tetragonal PbTiO3 (space group P4mm), -0.75% uniaxial strain along [001]
functional: GGA-PBE
remark: doubtful
birefringence (extraordinary less ordinary index): -0.069

zinc-blende InP (space group F-43m)
functional: PBEsol+D3(BJ)
birefringence (extraordinary less ordinary index): 0.000